According to r2SCAN, CoZr6N4 (Cmcm) has a net magnetic moment of 0.0 μB per atom. According to r2SCAN, tetragonal La2YMg intermetallic (P4mm, no. 99) has a net magnetic moment of 0.0 μB per atom. According to r2SCAN+U, BaCuCrF7 (Cc) has a net magnetic moment of 0.2 μB per atom. According to r2SCAN, hexagonal magnesium manganese phosphide (MgMn6P4) (P-6m2, no. 187) has a net magnetic moment of 0.0 μB per atom. According to r2SCAN, tetragonal LaScZn intermetallic (P4/nmm, no. 129) has a net magnetic moment of 0.0 μB per atom. At the r2SCAN+rVV10 level, Ca2LaUS6 (R3) shows a net magnetic moment of 0.0 μB per atom. At the r2SCAN+U+rVV10 level, monoclinic Na2Co2(C2O4)3·2H2O (P21/c, no. 14) shows a net magnetic moment of 0.0 μB per atom. According to r2SCAN, tetragonal ZrV intermetallic (P4/nmm, no. 129) has a net magnetic moment of 0.0 μB per atom.